Computed values

Formula, System, Method, Remark, Result
"amorphous Si2N2O with 1.7 NH2, 3.4 OH and 3.4 NH per nm²", "etch step (*NH)(*O)SiF2 + HF(g) + HF(g) → (*NH)SiF3 + *OH + HF(g) (HF breaking the Si-O back bond, with a second HF as the proton's relay; once the site has reacted with 1 HF), at the Si that starts bonded to F at 1.58, F at 1.60, O at 1.62 and N at 1.68 Å, whose 1.62 Å bond breaks, 1.18 nm² cell", RPBE//r2SCAN+rVV10, "r2SCAN+rVV10 missed its lab check on barriers; a higher saddle may lie on the way; its edge-sharing tetrahedra may be unusually reactive; one patch of a glass that a learned potential made; one site of one small amorphous model; the saddle covers only a later part of the step; the saddle covers only part of the step; the surface is metastable, as it has a lower form", reverse barrier (from the adsorbed products) 1.42 eV
SiO2 on Si(001) (model 2), "Si dangling bond (backed by three Si, a model of the Pb1 centre) near the interface, 1.1 Å into the Si from interface 2, total charge 0, reaction: Si• + HF → Si-F + H", DFT-HSE06, "one path at one site in one model; the released atom ends up bonded, not free; an end point may not be fully relaxed; the products have a lower arrangement; not checked against measurements", reverse barrier 1.42 eV; reaction energy (final less initial state) -0.10 eV
a Si dangling bond (backed by three O) near the interface of SiO2 on Si0.75Ge0.25(001) strained to Si, "3.6 Å into the amorphous SiO2 from interface 2, total charge 0, reaction: Si-H + H2S → Si-SH + H2", r2SCAN+rVV10, one path at one site in one model; the products have a lower arrangement; not checked against measurements, reverse barrier 1.97 eV; reaction energy (final less initial state) -0.27 eV
(2×1)-reconstructed Si(100) carrying one F on every dimer atom, "etch step F(g) → F (on its neighbour Si), with the surface's Si-Si parted (the first reaction of F• near the C-Si back bond of (*Si)2CF2; once the site has reacted with 1 F2; C in place of the reacting Si atom), surface unit cell of 1.18 nm²", HSE06-D3(BJ)//r2SCAN+rVV10, this method missed its lab check on barriers; a barrierless path may exist; a lower path may exist; another bond may react more easily; its electronic state is in doubt; semilocal DFT tends to lower or remove radicals' barriers; the etchant has already bound at the start; the path was followed in a higher electronic state; the saddle covers only part of the step; the saddle may be that of another motion, reverse barrier 0.82 eV
clean AlN(000-1) surface with aluminum adatoms in a (2×2) arrangement, "reaction NH2N(CH3)2(g) → NH2* + N(CH3)2* (dissociative adsorption; NH2 goes to the N rest atom and N(CH3)2 to the Al adatom) at an adatom and the nearest rest atom (bare Al and bare N), surface cell area 1.00 nm²", rev-vdW-DF2//r2SCAN+rVV10, r2SCAN+rVV10 missed its lab check on barriers; a state may be no true minimum, reverse barrier 1.43 eV
normal Si–O bond close to the interface of HfO2/SiO2 on Si(110), "1.0 Å into the amorphous SiO2 from interface 1, the upper (110) face of Si against SiO2, total charge 0, reaction: among the atoms of Si-O + H2, a step that breaks H-H and forms O-H and Si-H", DFT-r2SCAN, one path at one site in one model; a more direct path may be much lower; may include a change elsewhere in the stack; not checked against measurements, reverse barrier 0.39 eV
otherwise clean germanium (001)-(2×1) surface, "reaction CH3* → CH2* + H* (decomposition of an adsorbed fragment; the group's H moves to a surface Ge atom that is three or more bonds from its site) at the two atoms of one dimer (Ge-CH3 and Ge-H), surface cell area 2.56 nm²", HSE06-D3(BJ)//r2SCAN+rVV10, "r2SCAN+rVV10 missed its lab check on barriers; a lower path may exist; may be too high, as neighbouring dimers tilt alike at a saddle; other bonds change too", reverse barrier 2.15 eV
bare Re(0001) facet, "reaction WF6 → WF5* + F* (dissociative adsorption), surface cell area 1.05 nm²", r2SCAN+rVV10, this method missed its lab check on barriers; a barrierless path may exist; a higher saddle may lie on the way; the saddle covers only a later part of the step; the saddle covers only part of the step, reverse barrier 0.47 eV
amorphous HfO2 with an unpassivated surface, "etch step *HfBr3 + HBr(g) → *HfBr3-Br + H (on 1 O), where Br is shared with Hf and Hf (HBr splitting its H-Br bond; once the site has reacted with 3 HBr), surface unit cell of 1.19 nm²", RPBE//r2SCAN+rVV10, not checked against measurements; a higher saddle may lie on the way; a lower path may exist; a surface atom is also pulled from its site; one patch of a glass that a learned potential made; other bonds change too; the product isn't quite the equation's; the saddle covers only a later part of the step; the saddle covers only part of the step; the saddle may be that of another motion, reverse barrier 0.24 eV
In dangling-bond defect (2 As + 2 O backbonds) at the Al2O3/InAs(001) interface with In termination, "1.0 Å into the InAs from interface 1, the upper cation-terminated (001) face of InAs against Al2O3, total charge 0, reaction: In• + NH3 → In-NH2 + H", r2SCAN+rVV10, "one path at one site in one model; an end point may not be fully relaxed; may include a change elsewhere in the stack; the released atom ends up bonded, not free; not checked against measurements", reverse barrier 0.97 eV
"bare α-quartz SiO2(0001), closed by siloxane bridges", "reaction ZrCl4 → ZrCl3* + Cl* (dissociative adsorption), 1.44 nm² cell", HSE06-D3(BJ)//r2SCAN+rVV10 with a ωB97M-V cluster correction, r2SCAN+rVV10 missed its lab check on barriers; another bond may react more easily; may be largely strain, reverse barrier 0.01 eV
Ga dangling bond back-bonded to three N atoms near the interface of SiO2 on the polar faces of Al0.25Ga0.75N, "0.6 Å into the Al0.25Ga0.75N from interface 1, the metal face, (0001), of Al0.25Ga0.75N against SiO2, total charge 0, reaction: Ga-H → bare Ga + H on a nearby anion", HISS, one path at one site in one model; the products have a lower arrangement; not checked against measurements, reverse barrier 0.10 eV; reaction energy (final less initial state) 1.96 eV
regular O atom near the interface of Al2O3 on cation-terminated In0.5Ga0.5As(001), "1.5 Å into the amorphous Al2O3 from interface 2, the lower cation-terminated (001) face of In0.5Ga0.5As against Al2O3, total charge +1, reaction: H in a bond of the channel → H on the interface's O", HISS, one path at one site in one model; the bonds that change differ from those named; the products have a lower arrangement; not checked against measurements, reverse barrier 1.96 eV; reaction energy (final less initial state) -0.80 eV
an N dangling bond (backed by three Ga) near the interface of SiO2 on the polar faces of GaN, "0.9 Å into the GaN from interface 2, the N face, (000-1), of GaN against SiO2, total charge 0, reaction: N-H → bare N + H on a nearby anion", RPBE, one path at one site in one model; the products have a lower arrangement; not checked against measurements, reverse barrier 0.11 eV; reaction energy (final less initial state) 0.91 eV
"NH2/NH-terminated β-Si3N4(0001) (6.0 NH2/nm², 6.0 NH/nm²)", "etch step (*N)SiF3 + Cl2(g) → *NCl + SiClF3(g) (Cl2 breaking the last Si-N back bond; once the site has reacted with 2 HF; the site also has a dative bond), 1.50 nm² supercell", rev-vdW-DF2//r2SCAN+rVV10, r2SCAN+rVV10 missed its lab check on barriers; a higher saddle may lie on the way; a lower path may exist; other bonds change too; the by-product is still bonded; the reference surface relaxed to a lower form, reverse barrier (from the adsorbed products) 1.24 eV
oxygen vacancy near the Al2SiO5/GaN(0001) interface, "0.8 Å into the amorphous Al2SiO5 from interface 1, the Ga face, (0001), of GaN against Al2SiO5, total charge +2, reaction: H in the O vacancy + H on a nearby anion → the vacancy + H2", DFT-HSE06, one path at one site in one model; not checked against measurements, reverse barrier 0.42 eV
a Ga dangling bond (backed by three As) near the interface of HfO2 on GaAs(110), "1.0 Å into the GaAs from interface 1, the upper (110) face of GaAs against HfO2, total charge +1, reaction: Ga-H + H on an anion → bare Ga + H2", HISS, one path at one site in one model; not checked against measurements, reverse barrier 0.42 eV
bare W(110) facet, "reaction F* + SiMe3* → SiMe3F (ligand's removal by a reducing agent's fragment; following SiMe3F → SiMe3* + F*; the grafted Si is bonded to three W of the surface), surface cell area 1.13 nm²", r2SCAN+rVV10, not checked against measurements; other bonds change too, reverse barrier (from the adsorbed products) 0.68 eV
"zinc-blende ZnS(110), with one H2S for each top Zn, a third of them split into SH and H", "etch step *Zn + *SH + HF(g) + H2O(g) → *Zn-F + H2O(g) + H2S(g) (HF turning SH into H2S, with H2O as the proton's relay), 1.22 nm² cell", r2SCAN+rVV10, not checked against measurements; a lower path may exist; the product is barely a minimum; the reference surface relaxed to a lower form, reverse barrier (from the adsorbed products) 0.00 eV
"dangling bond on a germanium atom with two Ge and one O nearest neighbors, in the vicinity of the GeO2/Ge(001) interface", "0.9 Å into the Ge from interface 1, total charge 0, reaction: Ge-H + NH3 → Ge-NH2 + H2", DFT-r2SCAN, "one path at one site in one model; the bonds that change differ from those named; an end point may not be fully relaxed; may include a change elsewhere in the stack; more than one step, with one saddle converged; not checked against measurements", reverse barrier 1.94 eV
bare α-Al2O3(1-102) slab, "etch step *Al + *OH + HCl(g) → *Al-Cl + H2O(g) (HCl turning OH into H2O; once the site has reacted with 1 HCl), 1.22 nm² supercell", RPBE//r2SCAN+rVV10, not checked against measurements; a higher saddle may lie on the way; the saddle covers only a later part of the step; the saddle covers only part of the step, reverse barrier (from the adsorbed products) 0.62 eV
ZnF2(110) with one added ZnF2 unit, "ligand transfer F* + Sn(acac)2 → acac* + SnF(acac), which hands acac to the added Zn atom (originally bonded to 5 F), 1.65 nm² cell", RPBE//r2SCAN+rVV10, r2SCAN+rVV10 missed its lab check on barriers; a higher saddle may lie on the way; a lower path may exist; the saddle covers only a later part of the step; the saddle covers only part of the step, reverse barrier (from an intermediate) 0.71 eV
Si0.5Ge0.5(100)-(2×1) with one Cl per dimer atom, "etch step Cl(g) → Cl (on its neighbour Si), with none of the surface's bonds parted (the first reaction of Cl• near the Si-Si back bond of (*Ge)(*GeCl)(*Si)SiCl), surface unit cell of 1.22 nm²", HSE06-D3(BJ)//r2SCAN+rVV10, this method missed its lab check on barriers; another bond may react more easily; its electronic state is in doubt; one random arrangement of the alloy; semilocal DFT tends to lower or remove radicals' barriers; the etchant has already bound at the start; the saddle covers only part of the step; the saddle may be that of another motion, reverse barrier 0.04 eV
regular Si-N bond close to the interface between nitrided SiO2 and polar-face 4H-SiC, "0.3 Å into the amorphous SiO2 from interface 1, the Si face, (0001), of 4H-SiC against nitrided SiO2, total charge 0, reaction: Si-N + HF → Si-F + H-N", r2SCAN+rVV10, "one path at one site in one model; an end point may not be fully relaxed; more than one step, with one saddle converged; not checked against measurements", reverse barrier 0.80 eV